Computed values

Formula, Case, Functional, Remark, Reactive adsorption energy relative to the gas-phase molecule (negative = exothermic) [eV]
"N2O adsorbed on TiN(111), with a full layer of O in the places of the next N", "coverage 1.08 per nm², reacted: split into N2 (unbound) and O (on Ti), 1 N-O bond opened", vdW-DF2, not checked against measurements; an idealized termination; other products may be lower, -4.24
atomic H adsorbed on amorphous SiO2 with 4.1 Si-CH3 per nm², "coverage 0.69 per nm², reacted: CH4 (with CH3 from the surface, unbound)", rev-vdW-DF2//r²SCAN+rVV10, "not checked against measurements; one small patch, and a learned potential made the glass; other products may be lower", -0.95
CO2 adsorption on Si(100)-2×1 with a single H on each atom of every dimer, "coverage 0.85 per nm², reacted: 1 of its O on 1 Si, its C on 1 Si, inserted into a surface bond, and in the surface 1 Si-Si bond opened", rev-vdW-DF2//r²SCAN+rVV10, not checked against measurements; other products may be lower, -0.29
WF6 on clean monoclinic ZrO2(-111), "coverage 0.75 per nm², reacted: split into WF5 (on O and Zr) and F (on Zr), 1 W-F bond opened", rev-vdW-DF2//r²SCAN+rVV10, not checked against measurements; other products may be lower, -2.20